First-principles data

DFT (PBEsol) gives a cluster of 4 Mn atoms on TiN(111) where the next N layer is replaced in full by NH (unreacted adsorbed state) (remark: the same calculation in r2SCAN+rVV10 missed its lab check; rests on an intact structure that is metastable against reacting with the surface; an idealized termination) an energy of the heaped or upright form less the flat-lying form of 0.30 eV.